Compound, Case, Method, Remark, Zero-point correction to the activation barrier (from the adsorbed state) [eV], Zero-point correction to the transition-state energy (relative to the separated reactants) [eV], Zero-point correction to the adsorption energy before reaction [eV], Zero-point correction to the reaction energy (from the separated reactants to the separated products) [eV]
α-cristobalite SiO2(101) with single silanols (one OH per surface Si) at 4.9 per nm², "reaction O-Co(C5H5)* + HCOOH → O-Co(O2CH)* + CpH (co-reactant's ligand exchange; following O-H* + CoCp2 → O-Co(C5H5)* + CpH; the grafted Co is bonded to one O and one OH of the surface), in-plane supercell area 1.63 nm²", r2SCAN+rVV10, its electronic state is in doubt; the reference surface isn't in its lowest form, -0.17, -0.09, 0.08, -0.03